DFT results

Si₀.₅Ge₀.₅(100)-(2×1) slab with one H adsorbed on each atom of the surface dimers, reaction Ge-H* + SiHCl3 → Ge-Cl* + SiH2Cl2, 1.22 nm² cell, gas at 10 Pa by transition-state theory on optB88-vdW//r2SCAN+rVV10 (remark: r2SCAN+rVV10 missed its lab check on sticking probabilities; one random arrangement of the alloy) -> Arrhenius activation energy of the reaction from the adsorbed state at 250 °C 1.21 eV, log10 of the forward rate constant from the adsorbed state (s⁻¹) at 250 °C 0.7, log10 of the reverse rate constant in s⁻¹ at 250 °C 1.8, log10 of the reaction probability at 250 °C -12.2
amorphous indium gallium oxide with an atomic In:Ga ratio of 1:1, O atom (bonded to 3 In and 1 Ga at 1.84 to 2.23 Å), defect-free, quenched sample 3 by r2SCAN with semicore states (remark: such values missed their lab check; a learned potential made the glass) -> ¹⁷O quadrupolar coupling constant C_Q -2.53 MHz
amorphous InGaZnO4, O atom (bonded to 2 Ga and 1 Zn; to 1 In, 2 Ga and 1 Zn without the defect; 3.03 Å from the defect) at an O vacancy holding two H (charge +2; as one H on metal and a hydroxyl; the missing O was bonded to 2 In and 1 Zn; nearest metals In at 2.0 Å, In at 2.3 Å, Zn at 2.7 Å, Ga at 3.4 Å and Ga at 3.6 Å) by DFT-r2SCAN (remark: not checked against measurements; a learned potential made the glass; the structure isn't a minimum in HSE06; without the cell's charged background, about 0.2 eV higher per unit of positive charge; with the core hole its sign may differ) -> O 1s BE shift (initial state only) vs. mean O BE of the defect-free film 0.19 eV, initial-state O 1s core-level binding energy shift relative to the same atom in the defect-free structure 0.26 eV
breakdown of Si(CH₃)(OH) already adsorbed on ruthenium (0001) into SiCH₃* and OH* by optB88-vdW//rev-vdW-DF2 (remark: the same calculation in rev-vdW-DF2 missed its lab check) -> Ea from the adsorbed reactant 0.72 eV
amorphous Al₂O₃ film surface with an areal OH density of 7.2/nm², reaction [CH3S]* + MoO2Cl2 → Cl* + [CH3S]MoO2Cl at a full inhibitor layer of methanethiol (bound by MeSH + OH* → CH3S* + H2O; 4.5 per nm²), 1.11 nm² cell, gas at 10 Pa by transition-state theory on optB88-vdW//r2SCAN+rVV10 (remark: not checked against measurements; an unconfirmed saddle; one patch of a glass that a learned potential made; the slab has a lower form; with estimated vibrations) -> log₁₀ of the net reaction rate per surface site (s⁻¹) at 250 °C, side reactions ignored 2.4, log₁₀ of the net reaction rate per surface site (s⁻¹) at 400 °C, side reactions ignored 1.8, log₁₀ of the net reaction rate per surface site (s⁻¹) at 550 °C, side reactions ignored 1.5
wurtzite GaN with Sc on 12.5% of the cation sites, stress-free, one quasi-random Ga42Sc6N48 cell, uniform polarization reversal through the layered hexagonal structure by r2SCAN+rVV10 (remark: this method missed its lab check; real films switch at far lower fields) -> Ec,int from the path's maximum slope, forward direction 33.2 MV/cm, intrinsic coercive field from max. dE/dP along the path, backward switching 33.2 MV/cm
clean Mo(110) surface, reaction MoO2Cl2 → MoOCl2* + O* at a full inhibitor layer of HCOOH (bound by HCOOH → CHO2* + ½ H2; 7.2 per nm²), 1.54 nm² cell by optB88-vdW//r2SCAN+rVV10 (remark: not checked against measurements) -> reaction energy from the separated reactants to the adsorbed products -0.57 eV
amorphous Ga₂O₃, Ga atom (neighbours O at 1.81, 1.85, 1.88 and 1.89 Å; nearest metal Ga at 3.00 Å; 2.45 Å from the defect) at an O vacancy (charge +2; the missing O was bonded to 2 Ga; nearest metals Ga at 2.4 Å, Ga at 2.7 Å, Ga at 3.0 Å, Ga at 3.3 Å and Ga at 3.5 Å) by DFT-r2SCAN (remark: not checked against measurements; a learned potential made the glass; without the cell's charged background, about 0.2 eV higher per unit of positive charge; with the core hole its sign may differ) -> Ga 1s BE shift (initial state only) vs. mean Ga BE of the defect-free film 0.77 eV, initial-state Ga 1s core-level binding energy shift relative to the same atom in the defect-free structure 0.77 eV
a-GeO₂, reaction Ge-O + HF → Ge-F + H-O of one molecule with one Ge-O bond, at one 1.73 Å bond picked for a low transition state, with the attacked Ge bonded to 4 O, and the leaving O to 2 Ge at an angle of 130° to the bond by r2SCAN on r2SCAN+rVV10 geometries (remark: the same calculation in r2SCAN+rVV10 missed its lab check on reaction energies; a learned potential made the glass; other bonds change too; the attacked bond doesn't fully break) -> ΔrE relative to the infinitely separated molecule and glass, negative if exoergic -0.26 eV
gas-phase dissociative electron attachment e⁻ + MnCp2 → MnCp⁻ + Cp by PBE0-D3(BJ)//ωB97X-D3(BJ) (remark: not checked against measurements; a ground state's spin is unsure) -> thermodynamic energy threshold E_thr at 0 K 1.98 eV
gas-phase reaction Rh(tfac)3 + H2 → RhH(tfac)2 + Htfac, tfac: trifluoroacetylacetonato by PBE0-D3(BJ) -> imaginary frequency of the transition state (absolute value) 335 1/cm, breaking H-H bond length in the transition state 0.759 Å, r‡(Rh···O), breaking 2.762 Å, internuclear distance of the partially formed O-H bond in the activated complex 1.937 Å, internuclear distance of the partially formed Rh-H bond in the activated complex 2.247 Å
hydroxylated α-cristobalite SiO₂(101) (single silanols, 4.9 OH/nm²), C atom (in C5H5Ru; bonded to H, 2 C and Ru; one of 5 alike) of the adsorbed product of the step O-H* + RuCp2 → O-Ru(C5H5)* + CpH, coverage 0.61 per nm² by HSE06 ΔSCF on r2SCAN+rVV10 geometries (remark: not checked against measurements; the product may have lower forms) -> core-level C 1s binding-energy shift (relative to C bonded to H, 2 C and Ru in gaseous RuCp2) 0.56 eV
the gas-phase dissociative electron attachment e⁻ + Ru(C2Me2)(CO)4 → Ru(C2Me2)(CO)3⁻ + CO, C2Me2: 2-butyne by PBE0-D3(BJ)//ωB97X-D3(BJ) (remark: not checked against measurements) -> thermodynamic energy threshold E_thr at 0 K -0.34 eV
AlEt3 adsorbed on Si(111), with one CH3 on each top Si atom, coverage 0.87 per nm², intact by r2SCAN+rVV10 -> closest-contact distance between adsorbate Al and surface C atoms not bonded to each other 3.12 Å
the reaction ScBr3* + AlCl2* → AlBrCl2* + ScBr2* on Al/Sc-terminated Al3Sc(111) by harmonic transition-state theory on r2SCAN+rVV10//rev-vdW-DF2 (remark: the same calculation in rev-vdW-DF2 missed its lab check on barriers; the barrier may be too low, as DFT didn't follow the whole path) -> log10 of the forward rate constant in site⁻¹ s⁻¹ at 200 °C and unit coverages 3.5, log10 of the forward rate constant in site⁻¹ s⁻¹ at 300 °C and unit coverages 5.2, log10 of the forward rate constant in site⁻¹ s⁻¹ at 400 °C and unit coverages 6.5, common logarithm of the rate constant of the back reaction in s⁻¹ per site, at 300 °C and unit coverages 13.1
monoclinic Ta₂O₅ (No. 12) by rev-vdW-DF2 (remark: has imaginary modes) -> maximum phonon frequency without non-analytical term correction (NAC) 1046 1/cm, zero-point energy 0.066 eV atom⁻¹, phonon entropy at 298 K per mole of formula units 151.1 J/(mol K)
H interstitial in amorphous In-Zn-O (In:Zn = 2:1), 168-atom sample no. 3, Fermi level at the conduction band minimum, against ½H2 by DFT-HSE06 (remark: a learned potential made the glass; not checked against measurements) -> min. E_f over sites (charge state +1) -1.93 eV, minimum formation energy across sites in the -1 charge state, excluding non-hydride configurations at -1 0.89 eV, lowest formation energy over all sites for a hydroxyl next to two trapped electrons at charge -1 -0.27 eV
gaseous SiH2Cl2, name: dichlorosilane (DCS) by B2GP-PLYP-D3(BJ)//ωB97X-D3(BJ) (remark: not checked against measurements) -> first VDE of the corresponding monoanion 2.50 eV
hexagonal WC (No. 187), O at an interstitial site, under 1 bar of O2, if no compound forms by PBEsol on rescaled r2SCAN geometries (remark: not checked against measurements) -> common logarithm of the equilibrium O-to-host atom ratio in solid solution at 100 °C -34.4, common logarithm of the equilibrium O-to-host atom ratio in solid solution at 400 °C -21.5, common logarithm of the equilibrium O-to-host atom ratio in solid solution at 800 °C -15.5
oxygen vacancy near the a-HfO₂/a-In₃GaZn₂O₈ interface, 2.5 Å into the amorphous In3GaZn2O8 from interface 1, at a site bonded to 3 In + 1 Zn by DFT-r2SCAN (remark: one site in one model; one charge is only metastable; the glass itself may hold the carrier; a lower structure may be missing; the same calculation in HSE06 missed its lab check) -> Fermi level above the amorphous In₃GaZn₂O₈ VBM at which charge states +2 and +1 have equal formation energy 1.53 eV, Fermi level above the amorphous In₃GaZn₂O₈ VBM at which charge states +2 and 0 have equal formation energy 1.41 eV
gaseous W(O)Me2, name: dimethyloxotungsten by B2GP-PLYP-D3(BJ)//ωB97X-D3(BJ) (remark: a ground state's spin is unsure) -> singlet energy relative to the triplet (without ZPE) 0.01 eV
first intermediate in the aqueous cleavage of the Ge-Si bond of Ge(SiH3)(OH)2-SiH3 (a cluster model of SiGe) by HF with H3O⁺, 3 further explicit waters, etchant at 1 mol/L, its parts already together, associative path; at this point: adduct by B3LYP-D4/C-PCM -> Ge–Si(leaving group) distance 2.403 Å, d(Ge–F) of the new bond 1.859 Å, angle between the newly formed bond and the leaving-group bond 99 °
initially bare Au(100), after adsorbing 17.8 Br per nm², reaction Br(g) → Br(surface), 1.34 nm² cell by RPBE//r2SCAN+rVV10 (remark: r2SCAN+rVV10 missed its lab check; a rebuilt layer, which a real surface needn't reach) -> mean energy change of the reaction on going from zero to this coverage -1.32 eV
amorphous In-Ga-Zn oxide (In:Ga:Zn = 4:2:3), O atom (bonded to 3 In; 3.05 Å from the defect) at an O vacancy holding one H (charge +1; as H on metal; the missing O was bonded to 2 In and 1 Zn; nearest metals In at 2.0 Å, Zn at 2.1 Å, In at 2.1 Å, Ga at 3.5 Å and In at 3.5 Å) by HSE06 on r2SCAN geometries (remark: such values missed their lab check; a learned potential made the glass) -> ¹⁷O quadrupolar coupling constant C_Q 3.17 MHz
monoclinic ZrO₂, Mg-for-Zr substitution next to the O vacancy, in its lowest form at each charge by DFT-HSE06 (remark: the supercell may bias an open shell's anisotropy; a doubtful electronic state; its two charges lie on unlike sites or axes; not checked against measurements) -> Fermi level above EV at which the stable charge state changes between -1 and -2, for a hydrostatic volume change of -1.5% 4.934 eV, Fermi level above EV at which the stable charge state changes between -1 and -2, for a hydrostatic volume change of +1.5% 4.895 eV, CTL (-1/-2) referenced to the valence band edge, -2% in-plane biaxial strain on (001) 5.060 eV, CTL (-1/-2) referenced to the valence band edge, +2% in-plane biaxial strain on (001) 4.783 eV, CTL (-1/-2) referenced to the valence band edge at -1% strain, uniaxial loading along [100] 4.948 eV, CTL (-1/-2) referenced to the valence band edge at +1% strain, uniaxial loading along [100] 4.876 eV
AlN (wurtzite), Mg content 25% and Si content 25% of cation sites, stress-free, one quasi-random Al24Mg12Si12N48 cell by DFT (LDA) (remark: the same calculation in r2SCAN+rVV10 missed its lab check) -> k_t² 8.4 %
β-Si₃N₄, N on the Si site, charge -3, C1 symmetry, local vibrational mode: the only one found about its light atoms, in a phonon gap by HSE06 at r2SCAN's lattice (remark: its lab check passed, but had no case like this; further local modes may be missing; may lie within the host's longitudinal optical band) -> wave number within the harmonic approximation 788 1/cm
aqueous-phase oxidation of Ge(SiH₃)F₂-SiH₃ (a model cluster for SiGe) with H₂O₂ at the Ge-Si bond, 3 further explicit waters, etchant at 1 mol/L, multistep oxidation by r2SCAN-D4/SMD//B3LYP-D4 (remark: this method missed its lab check; the change with temperature is unreliable; ωB97M-V's barriers for Ge and SiGe are far above those from measured etch rates) -> log₁₀(k_TST/s⁻¹) per bond (80 °C, [etchant] = 1 M) 4.1
khatyrkite (CuAl₂), Ta-for-Al substitution by DFT-r2SCAN (remark: not checked against measurements) -> P_min, lowest principal value of the elastic dipole tensor Pij (P > 0 for expansion) -0.7 eV, median of the three elastic dipole tensor eigenvalues (positive when the crystal tends to expand) 1.1 eV, largest principal value of the elastic dipole tensor (positive for lattice expansion) 1.3 eV
gas-phase silylation reaction SiH(CH₃)₃ + SiH₄ → CH₃SiH(CH₃)SiH₃ + CH₄ by transition-state theory with Eckart tunneling on PW6B95-D3(BJ)//ωB97X-D3(BJ) (remark: not checked against measurements) -> log₁₀ of the second-order rate constant (cm³ molecule⁻¹ s⁻¹) in the infinite-pressure limit at 100 °C -55.3, log₁₀ of the second-order rate constant (cm³ molecule⁻¹ s⁻¹) in the infinite-pressure limit at 200 °C -46.3, log₁₀ of the second-order rate constant (cm³ molecule⁻¹ s⁻¹) in the infinite-pressure limit at 300 °C -40.4, log₁₀ of the second-order rate constant (cm³ molecule⁻¹ s⁻¹) in the infinite-pressure limit at 400 °C -36.2
triclinic ordered GeSe₀.₇₅S₀.₂₅ (No. 2), C-for-Ge substitution, an ordered alloy, on the 2i site with 3 Se neighbours at a mean 2.55 Å by r2SCAN+rVV10 with HSE06 band edges (remark: a charge may not be stable) -> most positive stable charge state 2 e
a free-standing (101) film of 8 cation layers cut from polar orthorhombic (Pca21) HfO2, polar axis c, with 5 H2O taken up on each face per 36 Å² cell by r2SCAN on r2SCAN+rVV10 geometries (remark: not checked against measurements; includes the effect of the field from its faces' net charge; it may have no barrier to the lower form; only metastable) -> slab energy in excess of the bulk crystal and free H₂O at 0 K, divided by the total area of both surfaces -0.558 J/m², energy above the monoclinic bulk (space group P21/c), with H₂O referenced to the free molecule at 0 K -96.9 meV per cation